Computed values

Calculations on the (010) face of monoclinic Ga4N3As in Cm (6.7-Å-thick slab) with HSEsol yield an electron affinity (EA) of 3.87 eV.